Computed values

* Ge5Si7 [P3m1, trigonal]: LDA calculated HOMO-LUMO energy gap ΔE_HL 0.140 eV
* Sb4S3Te3, sheet: HSE06 (remark: doubtful) ionization potential (IP) 5.3 eV
* silver indium telluride (AgInTe2) [R-3m, rhombohedral], Zn-on-In substitution, 1 out of 7: r²SCAN N(E) within ~0.4 eV of E_F 0.454 states/eV per atom
* Cs2Pd2PtS4 [Fmmm]: PBEsol orientationally averaged electronic relative permittivity ε_r,∞ 6.432, zero-frequency electronic refractive index (directional average) 2.536
* molybdenum diselenide (MoSe2), neutral Se vacancy in a sheet, supercell size: 36 atoms: HSE06 (remark: doubtful) electron affinity 4.2 eV
* face-centered cubic rhodium, neutral H at an interstitial site, supercell size: 27 atoms: PBEsol N(E) within ~0.4 eV of E_F 1.302 states/eV per atom
* ordered NaMgSb0.5P0.5 [Cm, monoclinic]: r²SCAN mean interatomic distance between phosphorus and its 3 nearest neighbouring atoms 2.525 Å, mean interatomic distance between antimony and its 3 nearest neighbouring atoms 2.754 Å
* rutile VO2 [P42/mnm], (100) surface, 9.1 Å film: PBEsol avg. NN distance r_NN 1.831 Å, distance between the top and bottom atomic planes of the slab 8.783 Å, separation of the closest pair of atoms 1.746 Å
* IGZO (InGaZnO4) [R3m, rhombohedral], neutral Zn antisite on the Ga site, 28-atom simulation cell, with respect to the elemental phases: PBE formation enthalpy 2.5 eV
* zinc-blende SiGe [F-43m], Bi substituting for Ge, 1 in 16: HSE06 (remark: doubtful) net spin magnetization integrated over the cell 0.001 μ_B, highest spin moment of any atom 0.000 μ_B
* (110)-oriented rocksalt aluminum nitride surface, slab thickness = 5.7 Å: HSE06 ionization potential (IP) 5.4 eV [lab value: AlN (P63mc): ionisation energy 9.5 eV (air-exposed epitaxial film, unchanged after sputter and anneal, synchrotron ARUPS)]
* InBeN [Cmce], (001) surface, 5.0 Å film: PBEsol surface energy σ 1.5 J/m^2
* ordered ZrNCl0.5Br0.5, Bi-on-Zr substitution (site 1 of 2) in a sheet, 1 out of 8: PW91 (remark: doubtful: the moment doesn't fit the electron count, so bands are partly filled on this k-mesh) net spin magnetization integrated over the cell 0.554 μ_B, highest spin moment of any atom 0.041 μ_B
* LaCuGe [P63/mmc, hexagonal]: PET-OMat-S (machine-learned potential) formation enthalpy -0.7 eV atom⁻¹
* ZrTaC2 [P4/mmm], Ti substituting for Ta, under -1.6% of biaxial strain in the (001) plane, 1 in 8: PET-OMAD-S (machine-learned potential) energy of substitution -0.3 eV
* MoSn2 [P6222, hexagonal]: HSE06@PBE calculated bandgap 0.7 eV
* SnCSi6 [R3m, rhombohedral], Sb-on-Sn substitution, 1 out of 4: optB86b-vdW (remark: doubtful: it includes the strain energy of another functional's geometry) energy of substitution 0.3 eV
* ordered Sn0.5Ge0.5S0.25Se0.75 [Pm, monoclinic], ultrathin sheet, 1 monolayer: LDA electron band mass 0.20 mₑ
* PbClI [Pnma, orthorhombic], Se-on-Cl substitution, 1 out of 8: r²SCAN calculated width of the largest electronic gap close to E_F 2.532 eV, calculated HOMO-LUMO energy gap ΔE_HL 0.200 eV
* ordered W0.5Mo0.5Te2 [Pmn21, orthorhombic], ultrathin sheet, 1 monolayer: PBE (remark: doubtful: it includes the strain energy of another functional's geometry) formation enthalpy -0.1 eV atom⁻¹
* ordered Ga1.5Al0.5O3 [Cm, monoclinic], Si-on-Ga substitution (site 3 of 3), 1 out of 9: r²SCAN (remark: doubtful: it includes the strain energy of another functional's geometry) energy of substitution 0.0 eV
* ordered Sn0.75Ge0.25S2 [P2/m, monoclinic], ultrathin sheet, thickness of 2 layers: PET-OMAD-S+D3(BJ) (machine-learned potential) cleavage energy E_cl 0.5 J/m^2
* vanadium digermanide (VGe2) [P6222, hexagonal], (0001) slab, slab thickness = 4.4 Å: PET-OMat-S (machine-learned potential) surface energy σ 1.3 J/m^2
* (11-20)-oriented KNbS2 surface [P63/mmc, hexagonal], slab thickness = 8.5 Å: PBEsol E_vac − E_F 2.7 eV